Crystal & System & Theory & Remark & Bader charge of the reacting Ru atom at the transition state [e] & Bader charge of the reacting C atom at the transition state [e] & Bader charge of the reacting H atom at the transition state [e] \\
\hline
bare Ru(0001) slab & reaction Ru(EtCp)(dmpd) → C14H19Ru* + H* (by C-H scission; Ru(EtCp)(dmpd) = (2,4-dimethylpentadienyl)(ethylcyclopentadienyl)ruthenium) at a full inhibitor layer of pyridine (bound by pyridine → pyridine*; 2.5 per nm²), less one molecule per cell,, surface cell area 1.57 nm² & r²SCAN+rVV10 & an unconfirmed saddle & 0.06 & -0.12 & 0.00 \\